DFT results

formula & space group & case & method & remark & result \\
\hline
silicon adatom on free-standing single-layer 1T-HfS2 & - & - & r2SCAN+rVV10 & - & lowest-energy charge state for a mid-gap Fermi level 2 e \\
Se at the S site of monolayer GeS in its puckered, phosphorene-type phase (free-standing) & - & - & hybrid DFT (HSE06) & - & lowest-energy charge state for a mid-gap Fermi level 0.00 e; only stable defect charge 0.00 e \\
trigonal Te & P3121 & interstitial C, with the pure elements as reservoirs & hybrid DFT (HSE06) & an unsure finite-size correction; a lower state may be missing; not checked against measurements & defect charge state q (EF at midgap) 0.00 e \\
zinc substituted on the Sn sublattice and paired with a neighbouring S vacancy in free-standing 1T-SnS2 monolayer & - & - & r2SCAN+rVV10 & - & lowest-energy charge state for a mid-gap Fermi level 0.00 e \\
an adatom of Ga on free-standing monolayer 2H-MoTe2 & - & - & r2SCAN+rVV10 & - & lowest-energy charge state for a mid-gap Fermi level 1 e \\
Ga adsorbed on free-standing single-layer 2H-MoS2 & - & - & rev-vdW-DF2 & - & lowest-energy charge state for a mid-gap Fermi level 1 e \\
substitutional Fe on the Mo site next to Se vacancy in freestanding 2H-MoSe2 monolayer & - & - & rev-vdW-DF2 & - & lowest-energy charge state for a mid-gap Fermi level 0.00 e \\